First-principles data

MgTiIrGa (space group F-43m) by DFT-r2SCAN -> lattice parameter a 6.202 angstrom
scheelite-type YVO4 (space group I41/a), Er substituting for V, 1 in 4 by DFT-PBEsol -> lattice parameter a 5.124 angstrom, lattice constant c 11.04 angstrom, mean dopant–neighbour distance over the 4 closest atoms 2.048 angstrom, relative change in volume per atom 3.953 %
AlB2-type NbB2 by DFT-r2SCAN -> lattice parameter a 3.101 angstrom, lattice constant c 3.325 angstrom, calculated density 6.869 g/cm^3, ⟨dNN⟩ 2.008 angstrom, mean Nb–neighbor distance (12 nearest neighbors) 2.443 angstrom [experiment: a = 3.09, c = 3.3 Å (hexagonal), density 7000 kg/m³, or 7 g/cm³ (hexagonal)]
Ti3Ga2N (space group P4132) by DFT-r2SCAN -> lattice parameter a 6.835 angstrom
TaCo3 (space group P63/mmc) by DFT-r2SCAN -> lattice parameter a 5.114 angstrom, lattice constant c 4.115 angstrom, calculated density 12.74 g/cm^3, ⟨dNN⟩ 2.456 angstrom, shortest nearest-neighbor distance 2.422 angstrom [experiment: TaCo3 (α, Cu3Au type, Pm-3m): density 12.25 g/cm³ (X-ray density, metastable phase, X-ray diffraction)]
D024 TiPd3 by DFT-PBEsol -> lattice parameter a 5.471 angstrom, lattice constant c 8.926 angstrom [experiment: a = 5.489, c = 8.964 Å (DO24)]
rhombohedral KNbO3, magnesium dopant on a niobium site (MgNb), 25% Mg by DFT-r2SCAN -> lattice parameter a 5.660 angstrom, lattice constant c 7.085 angstrom, mean dopant–neighbour distance over the 6 closest atoms 2.044 angstrom, relative change in volume per atom 0.729 %
LaPtSn2 (space group P21/m), potassium dopant on a lanthanum site (KLa) (15-fold site), 1 in 8 by DFT-r2SCAN -> lattice parameter a 4.697 angstrom, cell length b 9.575 angstrom, lattice constant c 9.146 angstrom, mean dopant–neighbour distance over the 15 closest atoms 3.408 angstrom, relative change in volume per atom -0.058 %
ReAgF6 (space group R-3), Tc substituting for Re, 1 in 4 by DFT-r2SCAN -> lattice parameter a 5.218 angstrom, lattice constant c 15.37 angstrom, mean dopant–neighbour distance over the 6 closest atoms 1.931 angstrom, relative change in volume per atom -0.066 %
LaHfSbO6 (space group P312) by DFT-HSE06 -> lattice parameter a 5.374 angstrom, lattice constant c 5.154 angstrom, calculated density 6.893 g/cm^3, ⟨dNN⟩ 2.051 angstrom, shortest nearest-neighbor distance 1.989 angstrom
Ag2ZnSiO4 (space group Pc), rhenium dopant on a zinc site (ReZn), 1 in 4 by DFT-HSE06 -> lattice parameter a 5.379 angstrom, cell length b 5.493 angstrom, lattice constant c 8.798 angstrom, mean dopant–neighbour distance over the 4 closest atoms 1.991 angstrom, relative change in volume per atom 0.395 %
BiSb3S6 (space group P21/m), arsenic dopant on an antimony site (AsSb) (site 1 of 3), 5.56% As by DFT-HSE06 -> lattice parameter a 11.52 angstrom, cell length b 3.851 angstrom, lattice constant c 11.98 angstrom, mean dopant–neighbour distance over the 3 closest atoms 2.314 angstrom, relative change in volume per atom -0.332 %
Ba3Mn3Zn3Se8S (space group Cm), far pair by DFT-HSE06 (remark: not the ground state) -> lattice parameter a 14.03 angstrom, cell length b 12.36 angstrom, lattice constant c 10.38 angstrom, minimum distance between the two sulfur atoms 4.768 angstrom
Ca9Sn3O2 (space group P-3m1) by DFT-r2SCAN -> lattice parameter a 6.902 angstrom, lattice constant c 8.456 angstrom
VS2H (space group R3m) by r2SCAN+D3(BJ) -> lattice parameter a 3.123 angstrom, lattice constant c 18.51 angstrom, calculated density 3.698 g/cm^3, ⟨dNN⟩ 2.093 angstrom, mean S–neighbor distance (6 nearest neighbors) 2.385 angstrom
Ca3PtPd2Ni6 (space group C2/m), Co substituting for Ni, 1 in 18 by DFT-r2SCAN -> lattice parameter a 8.694 angstrom, cell length b 5.044 angstrom, lattice constant c 8.997 angstrom, mean dopant–neighbour distance over the 7 closest atoms 2.534 angstrom, relative change in volume per atom 0.363 %
La5PAs4 (space group Immm) by DFT-PBEsol -> lattice parameter a 4.303 angstrom, cell length b 6.083 angstrom, lattice constant c 21.50 angstrom, calculated density 6.048 g/cm^3, ⟨dNN⟩ 3.030 angstrom, shortest nearest-neighbor distance 3.005 angstrom
BaMg5Ga2 (space group Immm) by DFT-r2SCAN -> lattice parameter a 4.516 angstrom, cell length b 8.169 angstrom, lattice constant c 10.86 angstrom, calculated density 3.301 g/cm^3, ⟨dNN⟩ 2.851 angstrom, shortest nearest-neighbor distance 2.727 angstrom
RbKHgTe (space group F-43m), lithium dopant on a potassium site (LiK), 1 in 8 by DFT-r2SCAN -> lattice parameter a 8.436 angstrom, mean dopant–neighbour distance over the 8 closest atoms 3.409 angstrom, relative change in volume per atom -1.248 %
MnFe2ZnN (space group P4/mmm), nickel dopant on an iron site (NiFe), 1 in 12 by DFT-PBEsol -> lattice parameter a 3.716 angstrom, lattice constant c 3.697 angstrom, mean dopant–neighbour distance over the 2 closest atoms 1.876 angstrom, relative change in volume per atom 0.265 %
MgCdSe2 (space group P-4m2), arsenic dopant on a selenium site (AsSe), 1 in 16 by DFT-r2SCAN -> lattice parameter a 4.258 angstrom, lattice constant c 6.078 angstrom, mean dopant–neighbour distance over the 4 closest atoms 2.624 angstrom, relative change in volume per atom 0.125 %
Y6MoO12 (space group R-3) by DFT-HSE06 -> lattice parameter a 9.727 angstrom, lattice constant c 9.310 angstrom
KAlSiO4 (space group I-4) by DFT-r2SCAN -> lattice parameter a 5.323 angstrom, lattice constant c 7.596 angstrom
Mo2S2SeTe (space group R3m) by r2SCAN+rVV10 -> lattice parameter a 3.297 angstrom, lattice constant c 38.92 angstrom
RhCuAl2 (space group Fm-3m), tin dopant on an aluminum site (SnAl), 1 in 16 by DFT-r2SCAN -> lattice parameter a 5.985 angstrom, mean dopant–neighbour distance over the 8 closest atoms 2.667 angstrom, relative change in volume per atom 1.871 %
ZnSnPAs (space group I212121), germanium dopant on an arsenic site (GeAs), 1 in 8 by DFT-r2SCAN -> lattice parameter a 5.725 angstrom, cell length b 5.735 angstrom, lattice constant c 11.65 angstrom, mean dopant–neighbour distance over the 4 closest atoms 2.536 angstrom, relative change in volume per atom -0.041 %
Ga2Al5N7 (space group Imm2) by DFT-r2SCAN -> lattice parameter a 3.117 angstrom, cell length b 21.82 angstrom, lattice constant c 4.401 angstrom
TbAgCu4 (space group F-43m), Li substituting for Ag, 1 in 4 by DFT-PBEsol -> lattice parameter a 7.027 angstrom, mean dopant–neighbour distance over the 16 closest atoms 2.940 angstrom, relative change in volume per atom 0.065 %
Rh2AuIn (space group P4/mmm) by DFT-r2SCAN -> lattice parameter a 4.411 angstrom, lattice constant c 3.302 angstrom
BaMg2SbBi (space group P3m1), tin dopant on an antimony site (SnSb), 1 in 9 by DFT-r2SCAN -> lattice parameter a 4.837 angstrom, lattice constant c 8.258 angstrom, mean dopant–neighbour distance over the 4 closest atoms 2.895 angstrom, relative change in volume per atom 0.141 %
Ti8C4N3O (space group R-3m) by DFT-r2SCAN -> lattice parameter a 6.047 angstrom, lattice constant c 14.91 angstrom
U2Fe2Sn (space group P4/mbm), indium dopant on a tin site (InSn), 16.7% In by DFT-r2SCAN -> lattice parameter a 7.252 angstrom, lattice constant c 3.316 angstrom, mean dopant–neighbour distance over the 14 closest atoms 3.097 angstrom, relative change in volume per atom -0.025 %